compound; symmetry; case; theory; remark; result
In2S2Te; I41md; -; PBEsol; without LO-TO splitting; highest zone-center phonon 335 cm-1
Cd2Pb3S3Se2; Imm2; on the lattice of Cd2Hg3S3Se2; r2SCAN+rVV10; -; computed smallest direct gap 0.526 eV